Calculated properties

Formula & Space group & System & Theory & Remark & Result \\
\hline
yttrium lutetium carbide (Y$_3$LuC$_3$) & Cc & - & HSE & - & calculated band gap E$_g$ 1.13 eV \\
cesium vanadium chloride (CsVCl$_6$) & F$\bar{4}$3m & - & LDA+SOC & - & volume 27.4 Å³ per atom \\
Cu$_2$B$_2$S$_3$Se & Pc & +1.5% [100] uniaxial strain & GGA-PBEsol & - & strong-absorption onset (α = 10 μm⁻¹) 2.713 eV; spectral reflectance at 589 nm 31.07 %; n(589 nm) 3.519; absorption index k at 589 nm 0.035; n(193 nm) 2.735; absorption index k at 193 nm 1.627 \\
C$_5$H$_6$N$_4$S & P2$_1$ & - & HSE06+D3 & - & volume 10.7 Å³ per atom \\
NbSi & P63/mmc & - & DFT-LDA & doubtful: it includes the strain energy of another functional's geometry & formation energy per atom -0.39 eV atom⁻¹ \\
Au-In-Sn-Bi compound AuIn$_2$SnBi & P3m1 & +3% (0001) biaxial strain, out-of-plane dimension fixed & HSE & - & density of states N(E) averaged over approximately E$_F$ ± 0.2 eV 0.392 states/eV per atom \\
K2MnBr4 & I4/mmm & on the lattice of Rb2MnBr4 & TASK & - & maximum site-projected spin moment 4.562 μB \\
Re-Fe-Pt-Co compound Re$_4$Fe$_2$PtCo$_3$ & P4mm & - & GGA-PBEsol & doubtful & formation energy per atom 0.16 eV atom⁻¹ \\